With AK13, we obtain for C3H7PO2 (P-1, no. 2) (remark: doubtful) a conduction-band effective mass of 4.53 mₑ.
Calculations on Pb3S2Se (C2/c, no. 15) with LDA (remark: doubtful: the gap is so narrow that the bands may be inverted) yield a conduction-band effective mass of 0.11 mₑ.
Calculations on Sn2BiScCa2O9 (Cmmm, no. 65) with r2SCAN yield a conduction-band effective mass of 0.60 mₑ.
Calculations on Cs2KInCl4 (cesium potassium indium chloride) (Cm, no. 8) with PBEsol yield a conduction-band effective mass of 0.94 mₑ.
Calculations on SrAg2SiS3Se (P1) with TPSS yield a conduction-band effective mass of 0.25 mₑ.
Calculations on In4GaScN6 (indium gallium scandium nitride) (P3, no. 143) (on the lattice of In4GaAlN6) with LAK yield a conduction-band effective mass of 0.21 mₑ.
Calculations on IBr3 (P-1) (at 2 GPa) with HSE06+D3 (remark: doubtful) yield a conduction-band effective mass of 0.31 mₑ.
Calculations on Na4BaAs2 (sodium barium arsenide) (R-3m, no. 166) (+3% biaxial strain in the (10-10) plane, other dimensions held) with PBEsol yield a conduction-band effective mass of 0.06 mₑ.